{"compound": "VAuF₆", "space_group": "R3̄, no. 148", "method": "DFT (PBEsol)", "remark": "doubtful", "low-frequency dielectric constant": 16.4}
{"compound": "ordered Sn₀.₅Ge₁.₅Pb₃", "space_group": "I4̄m2, no. 119", "system": "+3% equibiaxial strain in (001), other strain components zero", "method": "v2-sregTM", "density of electronic states g(E) within roughly 0.2 eV on either side of the Fermi level [states/eV per atom]": 0.243}
{"compound": "MoW₂", "space_group": "Cmcm, no. 63", "system": "under biaxial strain of +2.4% in the (001) plane", "method": "hybrid DFT (HSE06)", "density of electronic states g(E) within roughly 0.2 eV on either side of the Fermi level [states/eV per atom]": 0.355}
{"compound": "Al₂CuAgAu₄", "space_group": "R3̄m, no. 166", "system": "[112̄0]–[11̄00] shear strain: +2.25%", "method": "EAM (force field)", "strain energy Es [meV per atom]": 0.647, "shear component of the stress tensor [GPa]": 0.559}
{"compound": "RhIrCr₂Zr₄", "space_group": "P4/mmm, no. 123", "method": "PBEsol+DMFT", "max. long-lived d moment (PM state) [μ_B]": 0.905, "largest instantaneous d-shell magnetic moment [μ_B]": 2.182, "effective mass enhancement": 1.592}
{"compound": "NaAu3GeTe4", "space_group": "P-43m", "method": "DFT (PBEsol)", "remark": "doubtful", "density of electronic states g(E) within roughly 0.2 eV on either side of the Fermi level [states/eV per atom]": 0.994}
{"compound": "ordered Ba₀.₅Sr₀.₅Cl₂", "space_group": "P4/mmm, no. 123", "method": "GAM", "electron band mass [mₑ]": 0.46}
{"compound": "L12 Rh₃V", "system": "under biaxial strain of +2.4% in the (111) plane", "method": "PBEsol+DMFT", "max. long-lived d moment (PM state) [μ_B]": 0.176, "largest instantaneous d-shell magnetic moment [μ_B]": 1.880, "effective mass enhancement": 1.217}
{"compound": "TaTi3Si4C8", "space_group": "R3m", "system": "at 4 GPa", "method": "DFT (r2SCAN)", "density of electronic states g(E) within roughly 0.4 eV on either side of the Fermi level [states/eV per atom]": 0.163}
{"compound": "Pb2STe", "space_group": "R3m", "method": "DFT (PBEsol)", "electron band mass [mₑ]": 0.12}
{"compound": "Y₄S₃O₄", "space_group": "Amm2, no. 38", "method": "DFT (PBEsol)", "electron band mass [mₑ]": 0.33}
{"compound": "Zr₆O₃N", "space_group": "R32, no. 155", "system": "R32 site ordering, fraction of unlike pairs = 0%", "method": "DFT (r2SCAN)", "density of electronic states g(E) within roughly 0.4 eV on either side of the Fermi level [states/eV per atom]": 0.372, "configurational energy (R3 ordering taken as zero) [meV per atom]": -1.080}
{"compound": "V₂TiHfSi₄", "space_group": "Pmmm, no. 47", "method": "hybrid DFT (HSE06)", "formation energy per atom [eV/atom]": -0.41}
{"compound": "CdCuMn₂", "space_group": "F4̄3m, no. 216", "system": "using the Mn₂CuIn cell parameters", "method": "MVS", "density of electronic states g(E) within roughly 0.2 eV on either side of the Fermi level [states/eV per atom]": 0.521, "average band velocity magnitude at EF [10⁵ m/s]": 4.832, "maximum atom-resolved spin moment [μ_B]": 3.991}
{"compound": "Hf₇TaN₄", "space_group": "P3m1, no. 156", "system": "under biaxial strain of -1.6% in the (0001) plane", "method": "AM05", "density of electronic states g(E) within roughly 0.4 eV on either side of the Fermi level [states/eV per atom]": 0.589}
{"compound": "V7Rh", "space_group": "I4/mmm", "system": "-3% biaxial strain in the (001) plane, other dimensions held", "method": "DFT (PBEsol)", "remark": "doubtful: the average over energy may be far from the value at the Fermi level itself, and can even change the other way", "density of electronic states g(E) within roughly 0.2 eV on either side of the Fermi level [states/eV per atom]": 0.775}
{"compound": "Ru₂BC₃", "space_group": "Fmm2, no. 42", "method": "DFT (PBEsol)", "compression modulus [GPa]": 290}
{"compound": "MoSi7C8", "space_group": "P3m1", "method": "DFT (LDA)", "remark": "doubtful: it includes the strain energy of another functional's geometry", "formation energy per atom [eV/atom]": -0.12}
{"compound": "TiIn₂CoO₆", "space_group": "R3, no. 146", "system": "+2.25% equibiaxial strain in (0001), other strain components zero", "method": "hybrid DFT (HSE06)", "maximum atom-resolved spin moment [μ_B]": 2.720}
{"compound": "CoPt", "space_group": "P-3m1", "system": "+1% biaxial strain in the (0001) plane", "method": "DFT (PBEsol)", "density of electronic states g(E) within roughly 0.2 eV on either side of the Fermi level [states/eV per atom]": 0.741, "average band velocity magnitude at EF [10⁵ m/s]": 4.692, "spin polarization near EF [%]": -45.70, "maximum atom-resolved spin moment [μ_B]": 1.851, "orbital moment m_orb of the most strongly magnetic element [μ_B]": 0.083, "strain energy Es [meV per atom]": 4.085, "measured": "unstrained CoPt (CuAuI type, P4/mmm): ordered moment 1.6 μB (for Co, ordered)"}
{"compound": "Cd4Sb2Se", "space_group": "I4/mmm", "method": "BEEF-vdW", "density of electronic states g(E) within roughly 0.2 eV on either side of the Fermi level [states/eV per atom]": 0.554}
{"compound": "Cs2HfClBr5", "space_group": "I4mm", "method": "PET-MAD-S 1.6 (machine-learned potential)", "elastic stiffness coefficient c44 [GPa]": 7.96, "Poisson's ratio (Voigt–Reuss–Hill average)": 0.273, "polycrystalline P-wave velocity [km s⁻¹]": 2.081, "transverse sound velocity vt of the polycrystalline aggregate [km s⁻¹]": 1.162, "θD from the mean sound velocity [K]": 117.2}
{"compound": "ZnSnPb₂S₄", "space_group": "Pm, no. 6", "system": "external pressure of 4 GPa", "method": "MS0", "orientationally averaged effective hole mass (harmonic average) [mₑ]": 0.444}
{"compound": "ordered Sn₀.₅Si₀.₅O₂", "space_group": "Cmmm, no. 65", "method": "rigid-ion Morse (force field)", "volume per atom [A^3/atom]": 10.1}
{"compound": "Sc3Co4Si4", "space_group": "Immm", "method": "PET-OMat-S (machine-learned potential)", "formation energy per atom [eV/atom]": -0.76}
{"compound": "In₃Co₄Mn", "space_group": "R3̄m, no. 166", "system": "under biaxial strain of +0.5% in the (0001) plane", "method": "hybrid DFT (HSE06)", "density of electronic states g(E) within roughly 0.2 eV on either side of the Fermi level [states/eV per atom]": 0.521, "spin polarization near EF [%]": -54.15, "maximum atom-resolved spin moment [μ_B]": 3.893}
{"compound": "AuPtCu₇", "space_group": "Imm2, no. 44", "system": "under biaxial strain of +2.4% in the (100) plane", "method": "DFT (PBEsol)", "volume per atom [A^3/atom]": 12.8}
{"compound": "Sn₄Au₃Ni₅Zr₄", "space_group": "P4̄3m, no. 215", "method": "DFT (PBEsol)", "frequency of the lowest Γ-point optical mode (negative values denote imaginary frequencies) [cm-1]": -54.41}
{"compound": "Ag₂MgSiTeSe₃", "space_group": "Cm, no. 8", "method": "DFT (r2SCAN)", "remark": "doubtful", "orientationally averaged effective hole mass (harmonic average) [mₑ]": 0.703}
{"compound": "L12 Fe3Pt", "space_group": "Pm-3m", "system": "-0.5% biaxial strain in the (111) plane", "method": "OFR2", "net magnetization [μ_B/atom]": 2.16, "measured": "unstrained Fe3Pt (Cu3Au (L1_2) type, ordered, Pm-3m): saturation moment per atom 2.2 μB (extrapolated to 0 K, magnetization)"}
{"compound": "Co₄Y₂Si₃P", "space_group": "P4mm, no. 99", "system": "uniaxial strain ∥ [110]: +2%", "method": "DFT (r2SCAN)", "volume per atom [A^3/atom]": 14.4}
{"compound": "AgCo₂S₄", "space_group": "Fd3̄m, no. 227", "method": "DFT (PBEsol)", "volume per atom [A^3/atom]": 15.7}